Simulation summary

Within r2SCAN, monoclinic ordered W$_{0.75}$Mo$_{0.25}$O$_3$ (Cm, No. 8) is found to have a shortest Mo–neighbor distance in the first coordination shell of 1.728 Å and a d$_{max}$ from Mo to its first coordination shell of 1.782 Å.